Simulation summary

* Tl2MgGeS4 (space group I-42m): r2SCAN+SOC electron band mass 0.34 m0
* Tl3SO4F (space group P-43m, no. 215): r²SCAN electron band mass 0.32 m0